DFT results

[r²SCAN] Eu2Ti2O7 pyrochlore: Nv at 300 K = 4.4e+20 cm^-3, energy separation to the next valence band of the same spin = 0.00 eV, ΔE to VB top of opposite spin = 0.53 eV